DFT results

Compound & Symmetry & Method & Computed energy gap [eV] \\
\hline
NbW3Se5Te3 & P3m1 & HSE06+D3(BJ) & 0.0 \\